Computed values

[r2SCAN meta-GGA] MoB₃ in R3̄m, #166: logarithmic mean energy of the phonons that couple in r2SCAN = 40.3 meV, London penetration depth without defects in r2SCAN = 39 nm, coherence length without defects in r2SCAN = 745 nm, spread of the superconducting gap over the Fermi surface in r2SCAN = 73 %, product of λ and the phonons' mean square energy in r2SCAN = 1160 meV²